compound  symmetry  system  method  remark  result
LuBi3O6  R-3, rhombohedral  lutetium-site cobalt, on the 3a site, fractional coordinates 0, 0, 0  r²SCAN with HSE06 band edges  further charges may be stable; Its formation energy is below zero at every Fermi level, so either the crystal takes up this defect in bulk, or a competing phase that would limit it isn't listed  ZPL energy for electron capture by the +1 charge state 2.62 eV; Franck-Condon shift d_FC for capture of an electron by a center of charge +1 0.54 eV; average vibrational quantum for electron capture by a centre of charge +1 50 meV; S (Huang–Rhys, lower bound) for e⁻ capture at q = +1 10.9; classical ΔE_b for nonradiative electron capture at charge +1 1.99 eV; emission maximum assuming radiative electron capture by a center of charge +1 2.08 eV
ErMoO4F  P21/c, monoclinic  molybdenum-on-erbium antisite  r²SCAN with HSE06 band edges  -  ZPL energy for electron capture by the +2 charge state 2.75 eV; Franck-Condon shift d_FC for capture of an electron by a center of charge +2 0.90 eV; average vibrational quantum for electron capture by a centre of charge +2 66 meV; S (Huang–Rhys, lower bound) for e⁻ capture at q = +2 13.6; classical ΔE_b for nonradiative electron capture at charge +2 0.96 eV; emission maximum assuming radiative electron capture by a center of charge +2 1.85 eV